First-principles data

[r2SCAN] SiO2(0001) (α-quartz) slab with a bare, siloxane-closed surface and 7.0 HCl per nm² added, recoil ejection of H from the surface, kick along the outward normal to the H atom and not to its ligands, which has 1 H-Cl bond to the surface or its ligands and lies 0.05 Å below the highest atom, 1.44 nm² cell at 0 K (remark: on a coarse k-mesh that may miss the band edges): calculated slab band gap before the recoil = 6.53 eV